{"formula": "amorphous oxide of In and Zn in the atomic ratio 2:1", "case": "In atom (bonded to 6 O at 2.17 to 2.42 Å), quenched structure 6, no defects", "xc": "HSE06 on r2SCAN geometries", "remark": "such values missed their lab check, which had only other elements; a learned potential made the glass", "indium-115 quadrupolar coupling C_Q [MHz]": 230}
{"formula": "F⁻ attack on an YF2(H2O)-OY(OH)2(H2O) cluster representing Y2O3 with Y–O bond rupture in aqueous medium", "case": "3 additional explicit water molecules, 1 M etchant, pathway in which the metal first binds the incoming group", "xc": "r2SCAN-D4/SMD//B3LYP-D4", "remark": "this method missed its lab check; the change with temperature is unreliable; the metal has fewer neighbors than in many solids, so may react far more easily than its film; the metal may hold too few waters; ωB97M-V's barriers on metals are below measured ones; forms with a further bridge, which can be much lower, were left out", "decadic logarithm of the Eyring–Polanyi rate per bond in s⁻¹ at 80 °C with etchant at 1 mol dm⁻³": 7.7}